Computed values

Q: What does PBEsol give for Zn₂Mn₂N in Cmmm, No. 65 (remark: not the ground state)?
A: The crystal density is 7.558 g/cm³, the average nearest-neighbor distance is 1.990 Å, the a-axis length is 5.261 Å, the b is 7.848 Å, the c lattice constant is 2.710 Å and the average distance from the Zn site to the atoms in its nearest-neighbour shell is 2.166 Å.

Task: estimate the PBEsol result for Al₆Ni₂WTi₃ in P2/m, No. 10.
Answer: crystal density 5.843 g/cm³, average nearest-neighbor distance 2.536 Å, a-axis length 7.240 Å, b 2.791 Å, c lattice constant 8.990 Å and conventional unit-cell parameter β 108.3 deg

Q: What does r2SCAN give for KInS2 in R-3m?
A: The crystal density is 3.771 g/cm³, the average nearest-neighbor distance is 2.789 Å, the a-axis length is 3.901 Å, the c lattice constant is 21.86 Å and the mean bond length between the K site and its 6 nearest neighbours is 3.159 Å.
In the lab, it shows a = 3.875, c = 21.794 Å (α-NaFeO2 type, 298 K).

Task: estimate the PBEsol result for LiRuIn2 in Fm-3m (+1.5% biaxial strain in the (110) plane).
Answer: crystal density 8.291 g/cm³, average nearest-neighbor distance 2.775 Å, minimum first-shell coordination distance d_min of Li 2.773 Å, distance from lithium to the furthest atom in its first coordination sphere 2.829 Å and out-of-plane strain normal to (110) -1.062 %

Task: estimate the r2SCAN result for GaScO₃ in Cm, No. 8.
Answer: crystal density 4.809 g/cm³, average nearest-neighbor distance 1.940 Å, a-axis length 11.83 Å, b 3.094 Å, c lattice constant 6.409 Å and conventional unit-cell parameter β 106.7 deg

Q: What does PBE give for FeWB in Fmmm, No. 69?
A: The crystal density is 12.54 g/cm³, the average nearest-neighbor distance is 2.294 Å, the a-axis length is 4.568 Å, the b is 7.597 Å, the c lattice constant is 7.649 Å and the mean bond length between the W site and its 15 nearest neighbours is 2.672 Å.

Task: estimate the r2SCAN result for NbTaP₂ in R3̄m, No. 166.
Answer: crystal density 8.630 g/cm³, average nearest-neighbor distance 2.523 Å, a-axis length 3.569 Å, c lattice constant 17.58 Å and mean bond length between the P site and its 6 nearest neighbours 2.528 Å

Task: estimate the PBEsol result for TiSrO₃ in R3m, No. 160.
Answer: crystal density 5.144 g/cm³, average nearest-neighbor distance 2.071 Å, a-axis length 5.511 Å, c lattice constant 6.755 Å and mean bond length between the Sr site and its 12 nearest neighbours 2.757 Å
Measurements on TiSrO3 (Pm-3m) find a density of 5.13 g/cm³ (specific gravity).

Task: estimate the PBEsol result for CaHfAu2Sn4 in P4/mmm.
Answer: crystal density 10.36 g/cm³, average nearest-neighbor distance 3.070 Å, a-axis length 4.525 Å, c lattice constant 8.511 Å and mean bond length between the Au site and its 12 nearest neighbours 3.138 Å

Q: What does r2SCAN+rVV10 give for Re₂Ta₂SeTe₇ in P3m1, No. 156?
A: The crystal density is 9.119 g/cm³, the average nearest-neighbor distance is 2.711 Å, the a-axis length is 3.638 Å, the c lattice constant is 27.12 Å and the mean bond length between the Ta site and its 6 nearest neighbours is 2.783 Å.

Task: estimate the r2SCAN result for CaInGe in P-62m.
Answer: crystal density 5.130 g/cm³, average nearest-neighbor distance 2.915 Å, a-axis length 7.456 Å, c lattice constant 4.589 Å and mean bond length between the In site and its 12 nearest neighbours 3.246 Å

Task: estimate the PBEsol result for Ag₇Pd in Pmm2, No. 25.
Answer: crystal density 10.93 g/cm³, average nearest-neighbor distance 2.818 Å, a-axis length 2.850 Å, b 4.672 Å, c lattice constant 9.828 Å and mean bond length between the Pd site and its 12 nearest neighbours 2.833 Å

Q: What does PBEsol give for HgMn₃STe₃ in P3m1, No. 156?
A: The crystal density is 5.644 g/cm³, the average nearest-neighbor distance is 2.589 Å, the a-axis length is 4.340 Å, the c lattice constant is 14.07 Å and the mean bond length between the Mn site and its 4 nearest neighbours is 2.623 Å.

Q: What does r2SCAN give for SnCd₂GeAs₄ in P1, No. 1?
A: The crystal density is 5.473 g/cm³, the average nearest-neighbor distance is 2.513 Å, the a-axis length is 7.344 Å, the b is 7.353 Å and the c lattice constant is 8.536 Å.

Task: estimate the r2SCAN result for Sn₂Pb₂Ag in Ccc2, No. 37.
Answer: crystal density 9.150 g/cm³, average nearest-neighbor distance 2.941 Å, a-axis length 6.846 Å and mean bond length between the Ag site and its 8 nearest neighbours 2.966 Å

Task: estimate the LDA result for Ti3Nb3C2N4 in P3m1.
Answer: crystal density 6.993 g/cm³, average nearest-neighbor distance 2.125 Å, a-axis length 3.036 Å, c lattice constant 14.95 Å and mean bond length between the Nb site and its 6 nearest neighbours 2.183 Å